Simulation summary

ML GeSe (structure type: SnS), biaxial strain ε = -1%, relaxation started from a polar configuration; PBEsol (remark: not checked against measurements); lattice constant along the armchair axis: 4.030 Å; lattice constant along the zigzag axis: 3.904 Å; thickness between its outer atomic planes: 2.66 Å; polar displacement of the metals along the armchair axis: 0.211 Å; in-plane 2D polarization: 266 pC/m; effective charge of a metal atom over its polar displacement: 6.2 e
ML SnSe (structure type: SnS), biaxial strain ε = -4%, relaxation started from a polar configuration; LDA (remark: not checked against measurements; it has no polar well); lattice constant along the armchair axis: 4.029 Å; lattice constant along the zigzag axis: 4.030 Å; thickness between its outer atomic planes: 3.30 Å; polar displacement of the metals along the armchair axis: 0.001 Å; 2D stress along the armchair axis (positive if tensile): -1.54 N/m; 2D stress along the zigzag axis (positive if tensile): -1.53 N/m
an SnS-type monolayer of SnS, at +1% biaxial strain, relaxed from a polar start; LDA (remark: not checked against measurements); lattice constant along the armchair axis: 4.068 Å; lattice constant along the zigzag axis: 4.041 Å; thickness between its outer atomic planes: 2.82 Å; polar displacement of the metals along the armchair axis: 0.165 Å; in-plane 2D polarization: 156 pC/m; effective charge of a metal atom over its polar displacement: 4.8 e
ML SnTe (structure type: SnS), strained by -2% along zigzag and clamped along armchair, atoms relaxed from a polar structure; LDA (remark: not checked against measurements; it has no polar well); lattice constant along the armchair axis: 4.436 Å; lattice constant along the zigzag axis: 4.347 Å; thickness between its outer atomic planes: 3.15 Å; polar displacement of the metals along the armchair axis: 0.000 Å; 2D stress along the armchair axis (positive if tensile): -0.63 N/m; 2D stress along the zigzag axis (positive if tensile): -1.10 N/m
ML GeS (structure type: SnS), with +2% strain applied along armchair at constant zigzag lattice parameter, initialized polar and then relaxed; PBEsol (remark: not checked against measurements); lattice constant along the armchair axis: 4.112 Å; lattice constant along the zigzag axis: 3.736 Å; thickness between its outer atomic planes: 2.44 Å; polar displacement of the metals along the armchair axis: 0.397 Å; in-plane 2D polarization: 391 pC/m; effective charge of a metal atom over its polar displacement: 4.7 e